First-principles data

DFT (PBE) predicts that the (001) surface plane of FeB-type manganese monoboride (t_film = 6.2 Å) has a surface energy of 3.2 J/m2.
revPBE gives the (110) surface plane of cubic boron phosphide (t_film = 8.0 Å) a surface energy of 1.9 J/m2.
MACE-MPA-0+D3(BJ) (machine-learned potential) gives the (110) surface plane of ScAlN₂ in P4/mmm (t_film = 8.6 Å) a surface energy of 1.5 J/m2.
DFT (r2SCAN) predicts that the (100) surface plane of CaCo₂P₂ in I4/mmm (t_film = 5.7 Å) (remark: doubtful: it includes the strain energy of another functional's geometry) has a surface energy of 1.5 J/m2.
SCC-DFTB (tight binding) gives the (0001) surface plane of hcp silver (t_film = 7.3 Å) a surface energy of 1.1 J/m2. Measurements on Ag (Fm-3m) find a mean surface energy of 1.14 J/m² (crystal-vapour).
DFT (PBE) predicts that the (001) surface plane of rock-salt indium monotelluride (t_film = 12.3 Å) (remark: doubtful: it includes the strain energy of another functional's geometry) has a surface energy of 0.1 J/m2.
CHGNet 0.3.0 (machine-learned potential) predicts that the (100) surface of CaMnSn in P4/nmm (8.9 Å film) (remark: not the ground state) has a surface energy of 0.6 J/m2.
PBEsol+D3 gives the (100) surface plane of theta-alumina (t_film = 11.6 Å) (remark: doubtful: it includes the strain energy of another functional's geometry) a surface energy of 1.2 J/m2. In experiments on Al2O3 (phase not stated), the mean surface energy is 0.905 J/m² (polycrystal).
DFT (PBE) predicts that the (100) surface plane of Ir₃Rh in I4/mmm (t_film = 3.8 Å) (remark: doubtful: it includes the strain energy of another functional's geometry) has a surface energy of 2.7 J/m2.
PET-OMAD-S+D3(BJ) (machine-learned potential) predicts that the (110) surface plane of zinc-blende indium nitride (t_film = 7.1 Å) has a surface energy of 1.8 J/m2.
r2SCAN+D3(BJ) gives the (112̄0) surface plane of CaSiGe in R3m (t_film = 5.8 Å) (remark: doubtful: it includes the strain energy of another functional's geometry) a surface energy of 1.1 J/m2.
PET-OMat-S (machine-learned potential) predicts that the (110) surface plane of Ta₅As₄ in I4/m (t_film = 13.8 Å) has a surface energy of 0.9 J/m2.
DFT (PBE) predicts that the (112̄0) surface plane of Mg₃ZnO₄ in R3̄m (t_film = 4.5 Å) has a surface energy of 2.0 J/m2.
DFT (PBE) gives the (110) surface plane of L10 CoPt (t_film = 11.3 Å) (remark: doubtful: it includes the strain energy of another functional's geometry) a surface energy of 2.2 J/m2.
PBE+D3 predicts that the (010) surface of Cu2SnS3 in Cc (11.4 Å film) (remark: doubtful: it includes the strain energy of another functional's geometry) has a surface energy of 0.7 J/m2.
PET-OMAD-S (machine-learned potential) predicts that the (100) surface plane of Zr₃RhCu₂ in Cmmm (t_film = 4.5 Å) has a surface energy of 1.4 J/m2.
PET-OMat-S (machine-learned potential) gives the (010) surface plane of Pd₂GeSi in P2₁/m (t_film = 3.5 Å) a surface energy of 0.9 J/m2.
rigid-ion Morse (force field) gives the (100) surface plane of zirconium germanate (ZrGeO₄) in I4̄m2 (t_film = 5.8 Å) a surface energy of 1.8 J/m2.
PET-MAD-S 1.6 (machine-learned potential) predicts that the (010) surface of MoGeSi in Fdd2 (6.6 Å film) has a surface energy of 1.7 J/m2.
SevenNet-l3i5 (machine-learned potential) gives the (001) surface of ZrTiO4 in P2/c (5.1 Å film) a surface energy of 0.9 J/m2.
DFT (PBE) gives the (100) surface plane of PdNiGe₂ in Pmn2₁ (t_film = 7.0 Å) (remark: doubtful: it includes the strain energy of another functional's geometry) a surface energy of 1.3 J/m2.
PET-OMat-S (machine-learned potential) predicts that the (001) surface plane of ε-iron monosilicide (t_film = 8.9 Å) has a surface energy of 2.2 J/m2.
DFT (r2SCAN) gives the (001) surface plane of rock-salt magnesium oxide (t_film = 6.3 Å) a surface energy of 1.1 J/m2. As measured, it has a surface energy of 1.2 J/m² (rock-salt, (001) face).
DFT (PBEsol) gives the (010) surface of Ti2SnGeO8 in Immm (9.8 Å film) a surface energy of 1.1 J/m2.
PET-OMat-S+D3(BJ) (machine-learned potential) predicts that the (11-20) surface of InBPSb in P3m1 (7.8 Å film) has a surface energy of 0.7 J/m2.
MACE-MPA-0 (machine-learned potential) gives the (11-20) surface of Zr2IrAuSn2 in R3m (6.8 Å film) a surface energy of 1.3 J/m2.
DFT (LDA) predicts that the (11-20) surface of K2ClI in R-3m (4.5 Å film) has a surface energy of 0.2 J/m2.
r2SCAN+SOC predicts that the (100) surface plane of RuPb₂ in P4₂/mnm (t_film = 13.5 Å) (remark: doubtful: it includes the strain energy of another functional's geometry) has a surface energy of 1.1 J/m2.
LDA (VWN) predicts that the (101̄0) surface plane of hafnium nitride (HfN) in P6₃/mmc (t_film = 13.6 Å) (remark: doubtful: it includes the strain energy of another functional's geometry) has a surface energy of 2.6 J/m2.
PET-OMat-S (machine-learned potential) gives the (110) surface of TaNb3 in Fm-3m (11.6 Å film) a surface energy of 2.0 J/m2.
DFT (LDA) gives the (100) surface of YNi2B2C in I4/mmm (5.3 Å film) a surface energy of 2.7 J/m2.
DFT (LDA) gives the (112̄0) surface plane of TiMoC in P3m1 (t_film = 6.0 Å) (remark: doubtful: it includes the strain energy of another functional's geometry) a surface energy of 3.5 J/m2.